DFT results

r²SCAN+D3(BJ)-ATM+SOC predicts that a (101) slab of tetragonal ZrTa2Si2 (space group P4/mbm) (9.3 Å thick) has a WF of 3.81 eV.
r²SCAN+SOC predicts that the (10-10) surface of SrAgCu2Sb2 (space group P-3m1) (3.8 Å film) (remark: doubtful: it includes the strain energy of another functional's geometry) has an E_surf of 0.81 J/m^2.
PBEsol gives Mg(Zn) in tetragonal Rh2Zn (space group I4/mmm) (1-in-9 replacement) a lattice parameter a of 2.712 Å, a lattice parameter c of 11.02 Å, an avg. dopant–NN distance (12 neighbors) of 2.691 Å and a ΔV_atom/V_atom of 0.794 %.
HSE12s gives Ge(Pd) (q = 0) (next to 2 Ge and 10 Pd) in tetragonal Pd8Ge (space group I4/mmm) (calculated in a cell of 27 atoms) a DOS near E_F (about ±0.4 eV) of 0.598 states/eV per atom.
PBEsol predicts that tetragonal TiNiGe2 (space group P4/nmm) has a c33 of 202.3 GPa, a c44 of 92.94 GPa, a Poisson's ratio (Voigt–Reuss–Hill average) of 0.261, an isotropic aggregate V_P of 5.686 km/s, a shear sound speed (polycrystalline) of 3.232 km/s and a Θ_D (elastic) of 441.9 K.
HSE06 predicts that Sb(Se) (site 4 of 6) in a sheet of Hf4ZrS4Se6 (16.7% Sb doping) (remark: doubtful) has a total spin moment per cell of 0.000 Bohr magnetons and a max. atomic spin moment m_s of 0.000 Bohr magnetons.
DD-r²SCANH predicts that Bi(Si) in pyrite-type SiN2 (1-in-16 replacement) has a computed max. energy gap near E_F of 2.262 eV, a computed HOMO-LUMO gap of 1.472 eV, a total spin moment per cell of 1 Bohr magnetons and a max. atomic spin moment m_s of 0.158 Bohr magnetons.
WC predicts that Au(Hg) (site 3 of 5) in triclinic CdHg5Te6 (space group P1) (1-in-10 replacement) (remark: doubtful: it includes the strain energy of another functional's geometry) has a substitutional energy of 1.16 eV.
rev-vdW-DF2 gives Au(Sn) (q = 0) in tetragonal Pd9AuSn2 (space group P4/mmm) (calculated in a cell of 24 atoms) a DOS near E_F (about ±0.4 eV) of 0.879 states/eV per atom.
r²SCAN gives rhombohedral Co3Al4 (space group R-3m) a computed energy band gap of 0.00 eV.
r²SCAN gives orthorhombic Zr3Pt2PdAlIn2 (space group Amm2) a mass density of 10.02 g/cm^3, an average nearest-neighbour interatomic distance of 2.687 Å, a lattice parameter a of 3.628 Å, a b-axis lattice constant of 12.86 Å, a lattice parameter c of 7.301 Å and a mean Pt–neighbor distance (9 nearest neighbors) of 2.841 Å.
AM05 predicts that a neutral Li interstitial in cubic CdO2 (space group Pa-3) (24-atom cell) has a total spin moment per cell of 1 Bohr magnetons and a max. atomic spin moment m_s of 0.411 Bohr magnetons.
HSE06 predicts that Sc substituting for La in LaBi2AlO6 (space group R3) (1 in 4) has a computed max. energy gap near E_F of 4.024 eV and a computed HOMO-LUMO gap of 4.024 eV.
MEAM (force field) gives the (001) surface of Mn2Fe (space group C2/c) (7.8 Å film) an E_surf of 1.55 J/m^2.
In the lab, PbTiO3 (distorted CaTiO3 type, P4mm) shows a formation enthalpy of -286.5 kcal/mol (298 K). SevenNet-0+D3(BJ) (machine-learned potential) gives PbTiO3 (space group P21/m) a heat of formation of -2.33 eV per atom.
r²SCAN predicts that the (100) surface of TiNi2Al5 (space group I4/mmm) (3.9 Å film) has a DOS near E_F (about ±0.2 eV) of 0.794 states/eV per atom.
PBEsol predicts that a (110) slab of cubic TiIrCuAl (space group F-43m) (4.3 Å thick) has an E_surf of 2.02 J/m^2.
PET-OMAD-S+D3(BJ) (machine-learned potential) gives Zn(Na) in monoclinic sodium trithiocarbonate (Na2CS3) (space group C2/c) (1-in-12 replacement) a substitutional energy of 1.47 eV.
HSE06 gives a (11-20) slab of rhombohedral SrMgAuAg (space group R3m) (7.0 Å thick) a WF of 3.41 eV.
r²SCAN gives a neutral Bi vacancy (site 1 of 2) in MnBi2GeS6 (space group R3) (30-atom cell, from the pure elements) (remark: not the ground state; doubtful: the cells may differ in a second way, such as a distortion that only some of them made, so their differences needn't come from the stated change) an energy of formation of 1.74 eV.
r²SCAN predicts that orthorhombic CrRhNi2 (space group F222) (remark: doubtful) has a DOS near E_F (about ±0.4 eV) of 1.127 states/eV per atom and a max. atomic spin moment m_s of 2.581 Bohr magnetons.
HSE06 predicts that a (110) slab of orthorhombic VSnS4 (space group Imma) (9.8 Å thick) has a computed energy band gap of 0.00 eV.
r²SCAN gives triclinic Au5Cu2InSn8 (space group P-1) a lattice parameter a of 4.353 Å, a b-axis lattice constant of 7.627 Å and a lattice parameter c of 11.69 Å.
MS-PBEl gives a (010) slab of orthorhombic HfPdSb (space group Pnma) (6.5 Å thick) (remark: doubtful: it includes the strain energy of another functional's geometry) an E_surf of 1.16 J/m^2.
PBEsol gives a (110) slab of tetragonal ordered W0.625Mo0.375 (space group P4/mmm) (8.9 Å thick) (remark: doubtful) a DOS near E_F (about ±0.2 eV) of 0.820 states/eV per atom.
HSE06 predicts that a neutral Au vacancy in V6IrAu (space group Pm-3) (32-atom cell) has a DOS near E_F (about ±0.4 eV) of 0.833 states/eV per atom.
PBEsol predicts that triclinic La8CuSn2 (space group P-1) has a bulk modulus K of 41 GPa.
HSE12s predicts that Pd(Au) in tetragonal AuAg2Sn (space group I-4m2) (1-in-8 replacement) has a DOS near E_F (about ±0.4 eV) of 0.200 states/eV per atom.
optB86b-vdW gives a (100) slab of monoclinic SnTe5 (space group P2/m) (21.9 Å thick) a WF of 5.27 eV.
LDA predicts that a (110) slab of cubic TiAuZn2 (space group F-43m) (11.0 Å thick) (remark: doubtful: it includes the strain energy of another functional's geometry) has an E_surf of 1.57 J/m^2.
BEEF-vdW gives a (11-20) slab of rhombohedral Ti2Ir3Sn2 (space group R3m) (8.8 Å thick) a WF of 4.44 eV.
PBEsol predicts that Al2PAs (space group I-42d) has a bulk modulus K of 79 GPa.